hybrid DFT (HSE06) run on Ir2RhGa6 [#164], neutral V_Ir center, 36-atom cell, from the pure elements (remark: doubtful: it includes the strain energy of another functional's geometry) finished: formation energy = 1.37 eV
DFT (PBEsol) run on Pt5Al [Cmmm], (010) surface, 5.8 Å film finished: work function = 5.47 eV
r²SCAN+rVV10 run on WV3SeTe7 [#160], neutral Vac_V center (site 2 of 3), 36-atom cell finished: largest spin moment on one atom = 1.272 μB
DFT (r2SCAN) run on ordered LaSe0.8S0.2 [#139] finished: volume = 27.9 Å³/atom
DFT (r2SCAN) run on Pb3ZrTiSnO9 [#8] finished: mean distance from Ti to its 5 nearest neighbours = 1.945 Å, mean distance from Zr to its 5 nearest neighbours = 2.064 Å
vdW-DF-C09 run on WCr4 [#87] (remark: doubtful: it includes the strain energy of another functional's geometry) finished: formation energy = 0.07 eV/atom
DFT (PBEsol) run on MgCd6Te7 [Cm], Sb substituting for Cd (site 3 of 3), 1 in 12 (remark: doubtful: it relaxed to a cell whose proportions differ from the given one's by over 8%) finished: net spin moment of the cell = 1 μB, largest spin moment on one atom = 0.359 μB
vdW-DF3-opt1 run on BaZnGa [#194], neutral Zn_Ga center, 24-atom cell, from the pure elements (remark: doubtful: it includes the strain energy of another functional's geometry) finished: formation energy = 0.48 eV
DFT-LDA run on CdGeO3 [#167] finished: hole mass (harmonic mean over directions) = 1.872 m_e
DFT (r2SCAN) run on BaAu11Zn [#2] finished: lattice constant a = 5.542 Å, lattice constant b = 7.164 Å, lattice constant c = 7.247 Å
DFT (PBEsol) run on PdAuBi4 [#14] finished: volume = 26.3 Å³/atom
DFT (PBEsol) run on CrOCl, N substituting for O in a sheet, 25% N finished: net spin moment of the cell = 11 μB, largest spin moment on one atom = 2.663 μB
vdW-DF-cx run on MoCu3Se4 [#215], neutral Se_Mo center, 32-atom cell, from the pure elements (remark: doubtful: it includes the strain energy of another functional's geometry) finished: formation energy = 1.59 eV
hybrid DFT (HSE06) run on Mg3Ir2Ag [#123], (110)-oriented surface, 9.0 Å film finished: calculated band gap = 0.00 eV
HSE06+D3(BJ) run on H2VSeO5 [#2], N_O center (next to 1 Se and 2 V), 1 in 20 (remark: doubtful) finished: calculated widest gap near the Fermi level = 1.552 eV
DFT (PBEsol) run on V3CoNi2 [P4/mmm] (remark: without LO-TO splitting) finished: highest zone-center phonon frequency = 306 cm-1